Computed values

| Crystal | Symmetry | System | Theory | Remark | Result |
|---|---|---|---|---|---|
| Co | Fm-3m | Br migration by the interstitial mechanism, ferromagnetic, on the way Br takes a site of Co and pushes that atom out | PBEsol + harmonic transition-state theory on rescaled RPBE geometries and vibrations | not checked against measurements; the small cell strains the interstitial, raising its energy; the small cell strains the saddle, raising its energy; one saddle of the network is mostly a move of host atoms, with an assumed prefactor; most of the impurity would be trapped at vacancies, so a measured diffusivity would be lower | log₁₀ D (D in m²/s) at 100 °C -17.8; log₁₀ D (D in m²/s) at 400 °C -12.7; log₁₀ D (D in m²/s) at 800 °C -10.5; activation energy for diffusion from the Arrhenius slope at 400 °C 0.81 eV; log₁₀[D₀/(m² s⁻¹)] at 400 °C -6.6 |
| Ge(110), with one H on each top Ge atom | - | etch step F2(g) → 2 F (together on the site's own Ge), with the surface's Ge-Ge (the named bond) and Ge-F parted, and Ge-F formed (the first reaction of F2 near the Ge-Ge back bond of (*Ge)(*GeH)2GeF), 1.36 nm² cell | r2SCAN+rVV10 | not checked against measurements | energy of adsorption before reaction (negative = favourable) -0.16 eV; E_rxn (product minus isolated reactants) -6.17 eV |
| amorphous SiO₂ surface model (OH coverage = 4.1 nm⁻²) | - | band of the antisymmetric deformation of CH3 bonded to O (2 modes per cell) at the reacting site after the step O-H* + SiMe3(OMe) → O-SiMe2(OMe)* + CH4, cell area 1.5 nm² | r2SCAN+rVV10 | such values missed their lab check in r2SCAN+rVV10; one small patch, and a learned potential made the glass; the product may have lower forms | intensity-weighted average harmonic wavenumber 1487 cm^-1; harmonic wavenumber after deuteration (H → D) 1072 cm^-1 |
| 4-atom Pt cluster on the β-Si₃N₄(10-10) surface terminated by 4.5 NH₂ and 4.5 NH per nm² | - | minimum-energy configuration found, non-reacted with the surface | DFT (PBEsol) | the same calculation in r2SCAN+rVV10 missed its lab check; rests on an intact structure that is metastable against reacting with the surface | ΔE per atom relative to bulk metal 1.96 eV; binding energy relative to separate adsorbed clusters of 2 and 2 atoms (positive if bound) 3.49 eV |
| P63mc AlN containing 1.3×10²¹ cm⁻³ of Sb_N substitutional defects (2.78% of N sites) | - | non-SOC calculation, ordered array of neutral impurities, host at its undoped r2SCAN lattice constants | LAK on r2SCAN geometries | not checked against measurements | energy shift upon doping of the lowest component of the split valence band maximum -0.163 eV; share of the valence-band-edge spectral weight in the lowest split level 85 %; valence band edge shift due to doping (second split component from the bottom) 1.497 eV; spectral weight in the next-to-lowest level arising from valence band edge splitting 9 % |
| surface reaction Si₃H₈(a) → SiH₃SiH₂(a) + SiH₃(a) on Si-terminated NbSi₂(10-12) with Cl preadsorbed at 9.1 atoms nm⁻² | - | surface cell area 1.53 nm² | harmonic transition-state theory on optB88-vdW//rev-vdW-DF2 | the same calculation in rev-vdW-DF2 missed its lab check on clean surfaces' barriers; the layer has a lower arrangement that the search missed; the surface itself rearranges; the layer rearranges into a higher form than its reference, and a lower one may exist; the search may have missed a lower arrangement of the layer; may include a further rebuilding of the surface; getting through the layer probably has a higher barrier; only an estimate, as no saddle converged | common logarithm of the reaction probability per surface collision from the gas phase at 300 °C, layer blocking not included -17.8 |
| Nd-doped polar orthorhombic HfO₂ (Pca2₁) with Nd on 6.25% of cation sites and charge-compensating vacancies on 1.56% of O sites | - | ε_biax = 0%, (001) film, one Hf₃₀Nd₂O₆₃ SQS, monodomain, axes: 1 long, 3 along P (P = 0 in fluorite) | r2SCAN+rVV10 | not checked against measurements | stiffness matrix element C11 375 GPa; stiffness matrix element C22 384 GPa; stiffness matrix element C33 381 GPa; stiffness matrix element C23 127 GPa; stiffness matrix element C13 114 GPa; stiffness matrix element C12 146 GPa |
| GaN | #186 | Ga knock-on, wurtzite, PKA bonded to 4 N, 192-atom supercell at 0 K, launched toward a bonded neighbor about 3° off that bond axis, 3° from the direction to a bonded neighbor, 108° from the c axis, impact parameter 0.1 Å with the N atom 1.9 Å ahead | r2SCAN molecular dynamics | not checked against measurements | Ed (any lasting lattice damage) 26.0 eV; TDE for Frenkel pair production (PKA or any other atom) 26.0 eV |
| amorphous In-Ga-Zn-O (In:Ga:Zn = 3:1:1) | - | Zn atom (bonded to 4 O; to 5 O without the defect; 2.27 Å from the defect) at an O vacancy (charge +2; the missing O was bonded to 2 In, 1 Ga and 1 Zn; nearest metals Zn at 2.3 Å, In at 2.5 Å, In at 2.7 Å, Ga at 2.9 Å and In at 3.1 Å) | r2SCAN meta-GGA | not checked against measurements; a learned potential made the glass; without the cell's charged background, about 0.2 eV higher per unit of positive charge; with the core hole its sign may differ | Zn 1s binding energy shift without final-state effects, relative to the Zn average in the defect-free film 0.27 eV; initial-state chemical shift of the Zn 1s XPS binding energy from the same atom's defect-free value 0.22 eV |
| interfacial N dangling bond backed by two Si and one Ga, with F added, in Si₃N₄ on the polar faces of GaN | - | Si₃N₄/GaN interface #1 (Ga-polar, (0001)), 1.4 Å on the amorphous Si₃N₄ side | r2SCAN meta-GGA | one site in one model; the site was built around H, so may be tight; a lower structure may be missing; not checked against measurements | F binding energy, EF at the center of the GaN band gap, reference interstitial F 4.7 Å into amorphous Si₃N₄, positive when bound -1.97 eV; fluorine binding energy relative to the interstitial 4.7 Å inside amorphous Si₃N₄, with the Fermi level at the GaN conduction band minimum (positive if bound) -4.33 eV |
| clean InN(10-10) | - | reaction N2H4(g) → N2H3* + H* (dissociative adsorption; N2H3 goes to the In atom and H to the N atom) at two top atoms that face each other across a trough (bare In and bare N), 1.61 nm² cell | rev-vdW-DF2//r2SCAN+rVV10 | not checked against measurements | ΔE_ads before reaction (negative if bound) -1.74 eV; energy change on going from the separated reactants to the product -2.19 eV |
| amorphous In-Ga-Zn-O (In:Ga:Zn = 2:3:1) | - | O atom (bonded to 2 In and 1 Zn; 3.65 Å from the defect) at interstitial H (charge -1; as H on metal; nearest metals In at 1.9 Å, In at 2.0 Å, Ga at 2.7 Å, In at 3.1 Å and Zn at 3.2 Å) | r2SCAN meta-GGA | not checked against measurements; a learned potential made the glass; usually not the lowest form at this charge; includes a lasting rearrangement of the glass; without the cell's charged background, about 0.2 eV higher per unit of positive charge; with the core hole its sign may differ | O 1s binding energy shift without final-state effects, relative to the O average in the defect-free film -0.06 eV; initial-state chemical shift of the O 1s XPS binding energy from the same atom's defect-free value 0.07 eV |